DFT results

| crystal | symmetry | case | theory | remark | result |
|---|---|---|---|---|---|
| tetragonal CaLa2CBi | P4/mmm | neutral bismuth on the calcium site, 30 atoms per supercell, pure elements as reference | r2SCAN+SOC | doubtful: it includes the strain energy of another functional's geometry | defect formation enthalpy ΔHf 0.1 eV |
| triclinic LaPd8In2 | P-1 | - | PET-OMat-S (machine-learned potential) | without LO-TO splitting | top zone-centre optical mode 172 1/cm |
| (110) tetragonal NbRuCu surface | I4mm | thickness t = 11.4 Å | r2SCAN | - | surface energy σ 2.1 J m-2 |
| (110) cubic Cs2NaAlF6 surface | - | thickness t = 9.1 Å | r2SCAN | - | surface energy σ 0.4 J m-2 |
| tetragonal Cu2TlInS4 | I-4 | thallium-site silicon, 1 out of 4 | MACE-MPA-0 (machine-learned potential) | - | substitutional energy -0.4 eV |
| W7Ag | Cmmm | (010) surface, 11.1 Å film | vdW-DF3-opt1 | - | calculated energy gap 0.0 eV |
| hexagonal Ca5Pb3 | P63/mcm | lead-site silver, 1 out of 12 | HSE06 | doubtful | substitutional energy 0.6 eV |
| (110) orthorhombic Mg2Y2Cu surface | Ibam | thickness t = 11.5 Å | WC | - | DOS within ~0.2 eV of EF 1.124 states/eV per atom |
| orthorhombic YB2C | Pbam | - | r2SCAN | - | calculated energy gap 0.0 eV |
| (111) cubic La6NiSn2 surface | Fm-3m | thickness t = 17.6 Å | r2SCAN | - | DOS within ~0.2 eV of EF 1.079 states/eV per atom |
| orthorhombic ordered AlP0.25As0.5Sb0.25 | Amm2 | neutral phosphorus on the aluminum site (next to 2 As and 2 P), 32 atoms/cell | r2SCAN | - | mean radial displacement of the defect's first coordination shell (positive outward) 0.080 Å; largest host-atom relaxation distance 0.096 Å |
| (001) orthorhombic MnNi5Zn6 surface | Immm | thickness t = 16.9 Å | HSE06 | doubtful: it includes the strain energy of another functional's geometry | surface energy σ 1.6 J m-2 |